DFT results

amorphous Si$_3$N$_4$ with 4.3 NH$_2$ and 4.3 NH per 100 Å² of surface, reaction Mo(CO)6 → MoC6O6(NH2)* (in which the surface's Si-N bond parts, with what it took from the surface in brackets) at a full inhibitor layer of acetic acid (bound by AcOH + NH2* → C2H3O2* + NH3; 4.3 per nm²), 1.16 nm² surface unit cell / r2SCAN+rVV10 (remark: one patch of a glass that a learned potential made; the slab has a lower form) / reacting O···Si separation at the transition state 2.14 Å / reacting C···N separation at the transition state 1.49 Å / reacting Si···N separation at the transition state 1.95 Å